1. BuPO3H2 adsorbed on amorphous Si2N2O with 1.7 NH2, 3.4 OH and 3.4 NH per nm², 0.85 intact molecules per nm²: HSE06-D3//r2SCAN+rVV10 (remark: not checked against measurements; one small patch, and a learned potential made the glass; the surface is metastable, as it has a lower form) E_slab+ads − E_slab − E_ads,free -1.65 eV
2. gas-phase ion-pair formation e⁻ + CH2NHMe → CH2=NH⁺ + CH3⁻ + e⁻, parent molecule: methylaminomethyl radical: ωB97M-V//ωB97X-D3(BJ) (remark: not checked against measurements) thermodynamic threshold (T = 0 K) 10.65 eV
3. SiO2 on the polar faces of 4H-SiC (model 4), added Cl atom (bonded to 1 C at 1.79 Å; 0.9 Å into the amorphous SiO2 from the interface at the Si face (0001) of 4H-SiC) at a C dangling bond (backed by three C, a C on a Si site of the top layer) with added Cl (charge 0; at the interface at the Si face (0001) of 4H-SiC) in a stack: r2SCAN ΔSCF on HSE06 geometries (remark: atoms' shifts narrowly missed their lab check; one small model of the interface) binding-energy separation between the Cl 2p3/2 core level and the 4H-SiC VBM (calibrated with one measured line) 197.64 eV
4. oxygen-deficient tetragonal ZrO2 (P42/nmc), 3.12% of O sites vacant with no charge compensation, epitaxially matched to polar-phase (001) at -2% in-plane biaxial strain, oriented to minimize its own energy, Zr32O62 cell: PBEsol (remark: not checked against measurements) shortest cell edge in the pseudocubic setting 4.951 Å, intermediate pseudocubic lattice constant 5.100 Å, longest pseudocubic lattice parameter 5.149 Å
5. SiO2(101) surface (α-cristobalite) bearing 4.9 OH/nm² as single silanols, reaction O-GaMe2* + H2O + H2O → O-GaMe(OH)* + CH4 + H2O (co-reactant's ligand exchange; following O-H* + GaMe3 → O-GaMe2* + CH4; the grafted Ga is bonded to one O and one OH of the surface), surface supercell of 1.63 nm²: transition-state theory on ωB97M-V//r2SCAN+rVV10 (remark: r2SCAN+rVV10 missed its lab check on barriers) log10 of the rate constant in s⁻¹ from the adsorbed state at 100 °C -4.0, log10 of the rate constant in s⁻¹ from the adsorbed state at 200 °C -0.5, log10 of the rate constant in s⁻¹ from the adsorbed state at 300 °C 1.8, log10 of the rate constant in s⁻¹ from the adsorbed state at 400 °C 3.4
6. amorphous InGaZnO_x (In/Ga/Zn molar ratio 1/1/4), Zn atom (bonded to 4 O; 3.51 Å from the defect) at interstitial H (charge -1; as H on metal; nearest metals Zn at 1.7 Å, Zn at 1.7 Å, In at 2.8 Å, Ga at 3.0 Å and Zn at 3.4 Å): r2SCAN (remark: not checked against measurements; a learned potential made the glass; usually not the lowest form at this charge; without the cell's charged background, about 0.2 eV higher per unit of positive charge; with the core hole its sign may differ) Zn 1s binding energy shift without final-state effects, relative to the Zn average in the defect-free film 0.24 eV, initial-state contribution to the Zn 1s binding energy shift, referenced to the same atom with no defect present 0.04 eV
7. fluorinated α-Al2O3(0001), with 10.2 F per nm², reaction Al* + 3 F* + TMEDA(g) → Al vacancy + AlF3(TMEDA)(g) (TMEDA = tetramethylethylenediamine) at a top Al atom (originally bonded to 3 F and 3 O), in a rebuilt form of the surface, 1.37 nm² cell: ωB97M-V//r2SCAN+rVV10 (remark: not checked against measurements; the starting site has a lower form; the surface has many rebuilt forms, and lower ones may exist) total reaction energy per atom removed 2.34 eV
8. Si, hafnium at an interstitial site (Hf_i), charge 0, spin 1, about C3v symmetry, nucleus: Hf with 10 Si at 2.47 to 2.82 Å, part of the defect and with the most spin: PBEsol on HSE06 geometries (remark: the ground state is unsure; sensitive to the k-mesh) spin-up minus spin-down electron count in the atom's Voronoi cell 0.312 electrons